Simulation summary

* gaseous RuCl(NH2), name: amidochlororuthenium: G0W0@ωB97X-D3(BJ)//ωB97X-D3(BJ) (remark: not checked against measurements) electron binding energy of occupied level 7, numbered downward from the highest with degenerate levels taken together 11.1 eV, electron binding energy of occupied level 8, numbered downward from the highest with degenerate levels taken together 11.2 eV, electron binding energy of occupied level 9, numbered downward from the highest with degenerate levels taken together 11.6 eV, electron binding energy of occupied level 10, numbered downward from the highest with degenerate levels taken together 12.0 eV, electron binding energy of occupied level 11, numbered downward from the highest with degenerate levels taken together 12.0 eV, electron binding energy of occupied level 12, numbered downward from the highest with degenerate levels taken together 12.6 eV
* gaseous Si(nPr)F2, name: difluoro(propyl)silicon: G0W0@ωB97X-D3(BJ)//ωB97X-D3(BJ) (remark: not checked against measurements) electron binding energy of occupied level 7, numbered downward from the highest with degenerate levels taken together 15.2 eV, electron binding energy of occupied level 8, numbered downward from the highest with degenerate levels taken together 15.7 eV, electron binding energy of occupied level 9, numbered downward from the highest with degenerate levels taken together 15.9 eV, electron binding energy of occupied level 10, numbered downward from the highest with degenerate levels taken together 16.2 eV, electron binding energy of occupied level 11, numbered downward from the highest with degenerate levels taken together 16.6 eV, electron binding energy of occupied level 12, numbered downward from the highest with degenerate levels taken together 17.3 eV
* gaseous CClBr, name: bromochloromethylene: G0W0@ωB97X-D3(BJ)//ωB97X-D3(BJ) (remark: not checked against measurements) electron binding energy of occupied level 7, numbered downward from the highest with degenerate levels taken together 25.3 eV, electron binding energy of occupied level 8, numbered downward from the highest with degenerate levels taken together 28.0 eV
* gaseous H2CN, name: methaniminyl radical: G0W0@ωB97X-D3(BJ)//ωB97X-D3(BJ) (remark: not checked against measurements) electron binding energy of occupied level 7, numbered downward from the highest with degenerate levels taken together 17.4 eV, electron binding energy of occupied level 8, numbered downward from the highest with degenerate levels taken together 20.0 eV, electron binding energy of occupied level 9, numbered downward from the highest with degenerate levels taken together 20.6 eV, electron binding energy of occupied level 10, numbered downward from the highest with degenerate levels taken together 28.0 eV, electron binding energy of occupied level 11, numbered downward from the highest with degenerate levels taken together 29.1 eV